DFT results

r2SCAN (on a learned potential's structure) predicts that a Σ = 19 (331) CSL boundary in Cu with its loosely packed atom missing has a specific grain boundary resistance of 0.211 fΩ m².